Q: What does r2SCAN give for NaBaSF (P4/nmm)?
A: The ρ_calc is 3.889 g cm⁻³, the average nearest-neighbor distance ⟨d_NN⟩ is 2.701 Å, the unit cell dimension a is 4.318 Å, the lattice parameter c is 9.682 Å and the mean bond length between the S site and its 4 nearest neighbours is 2.763 Å.

Q: What does r2SCAN give for Ti2Cu (P21/m)?
A: The ρ_calc is 5.851 g cm⁻³, the average nearest-neighbor distance ⟨d_NN⟩ is 2.611 Å, the unit cell dimension a is 2.841 Å, the lattice parameter b is 4.396 Å, the lattice parameter c is 7.306 Å and the β (conventional cell) is 97.85 deg.